Relaxed structures from a DFT study of Ru substituting for Si at the coincidence interface of C54 TiSi2(001) with Ru(0001)

They can include metastable forms and reference structures, such as a clean host or a free molecule. Learned potentials proposed many of the starting structures, and made any amorphous part.

A slab (Ru49Si55Ti28), relaxed in r2SCAN with the first 24 atoms held:
132
Lattice="9.5153 0 0 4.7153 8.2648 0 0 0 34.15" pbc="T T F"
Ru 4.803 2.753 12.722
Ru 9.56 2.753 12.722
Ru 7.16 6.886 12.722
Ru 11.917 6.886 12.722
Ru 0.071 0.02 12.765
Ru 4.828 0.02 12.765
Ru 2.451 1.391 12.802
Ru 7.209 1.391 12.802
Ru 2.429 4.152 12.765
Ru 7.186 4.152 12.765
Ru 4.808 5.523 12.802
Ru 9.566 5.523 12.802
Si 1.7 2.829 14.694
Si 6.458 2.829 14.694
Si 4.114 4.127 14.698
Si 8.872 4.127 14.698
Si 4.057 6.962 14.694
Si 8.815 6.962 14.694
Si 6.471 8.259 14.698
Si 11.229 8.259 14.698
Ti 4.128 1.396 14.869
Ti 8.885 1.396 14.869
Ti 6.485 5.529 14.869
Ti 11.243 5.529 14.869
Ru 10.363 6.869 4.955
Ru 6.519 0.205 6.412
Ru 11.265 5.314 6.424
Ru 8.542 6.911 6.413
Ru 4.019 1.408 6.491
Ru 8.761 1.412 6.514
Ru 1.686 2.767 6.512
Ru 6.44 2.757 6.512
Ru 3.998 4.109 6.513
Ru 8.767 4.125 6.488
Ru 6.38 5.552 6.514
Ru 4.022 6.902 6.487
Ru 6.369 8.236 6.512
Ru 0.062 0.019 8.528
Ru 2.444 1.375 8.53
Ru 4.826 2.757 8.528
Ru 9.584 2.768 8.526
Ru 7.187 4.157 8.528
Ru 4.793 5.515 8.527
Ru 9.569 5.536 8.481
Ru 11.914 6.895 8.478
Ru 9.552 8.263 8.491
Ru 7.219 1.419 8.576
Ru 2.449 4.108 8.583
Ru 7.136 6.894 8.575
Ru 1.655 0.017 10.631
Ru 4.032 1.376 10.63
Ru 8.796 1.387 10.649
Ru 1.634 2.751 10.633
Ru 6.392 2.779 10.63
Ru 4.036 4.137 10.632
Ru 8.784 4.148 10.608
Ru 11.135 5.53 10.621
Ru 3.983 6.898 10.607
Ru 8.762 6.896 10.603
Ru 11.132 8.26 10.602
Ru 6.373 5.507 10.652
Si 0.666 0.797 16.947
Si 5.425 0.799 16.946
Ti 10.116 3.549 16.916
Ti 5.359 3.55 16.914
Si 3.022 4.928 16.947
Si 7.781 4.93 16.948
Ti 7.716 7.682 16.916
Ti 12.473 7.681 16.915
Si 2.934 2.162 16.959
Si 7.693 2.164 16.959
Si 5.293 6.294 16.958
Si 10.05 6.294 16.959
Si 3.047 0.808 19.083
Si 7.803 0.807 19.077
Si 5.329 2.154 19.075
Si 10.091 2.151 19.075
Ti 2.991 3.546 19.087
Ti 7.748 3.544 19.088
Si 5.406 4.941 19.081
Si 10.161 4.941 19.08
Si 7.693 6.284 19.076
Si 12.451 6.284 19.072
Ti 5.351 7.677 19.084
Ti 10.105 7.679 19.081
Si 4.167 0.08 21.212
Si 8.925 0.087 21.204
Ti 1.809 1.477 21.217
Ti 6.566 1.483 21.208
Si 4.215 2.878 21.221
Si 8.972 2.876 21.216
Si 6.518 4.211 21.223
Si 11.277 4.208 21.213
Ti 4.163 5.6 21.212
Ti 8.923 5.609 21.215
Si 6.57 7 21.217
Si 11.324 7.005 21.204
Si 1.792 0.08 23.342
Si 6.541 0.08 23.319
Ti 4.185 1.473 23.334
Ti 8.938 1.478 23.333
Ti 11.313 5.607 23.322
Si 4.187 7.004 23.316
Si 1.825 2.886 23.36
Si 6.586 2.878 23.365
Si 4.147 4.207 23.378
Si 8.909 4.203 23.353
Ti 6.568 5.608 23.354
Si 8.96 7 23.36
Si 10.089 6.235 25.445
Si 5.32 6.305 25.43
Ti 12.49 7.67 25.44
Si 5.381 0.721 25.457
Si 0.628 0.838 25.465
Si 7.722 2.117 25.482
Si 2.992 2.16 25.465
Ti 10.125 3.562 25.526
Si 7.786 4.933 25.533
Si 2.962 4.978 25.525
Ti 7.695 7.668 25.512
Ti 5.36 3.516 25.563
Si 7.779 0.776 27.577
Si 2.974 0.937 27.571
Si 5.356 1.858 27.613
Si 10.064 2.095 27.58
Ti 3.044 3.539 27.573
Ti 7.628 3.477 27.597
Si 5.329 5.172 27.55
Si 12.412 6.271 27.642
Ti 10.04 7.507 27.554
Ti 5.345 7.715 27.554
Si 7.689 6.128 27.659
